Computed values

DFT (LDA) gives Pb2Hg3S5 in I-4m2 an effective mass of electrons of 0.29 m0.
LDA+U predicts that rhombohedral ZnCl2 in No. 166 (using the MnCl2 cell parameters) has an effective mass of electrons of 0.35 m0.
DFT (LDA) gives trigonal Al3PAs2 in No. 156 (+1.5% shear deformation between [11-20] and [0001]) (remark: doubtful) an effective mass of electrons of 0.32 m0.
DFT-PBE predicts that monoclinic Ta2ScYO8 in No. 3 (+1.6% equibiaxial strain in (001)) (remark: doubtful) has an effective mass of electrons of 2.08 m0.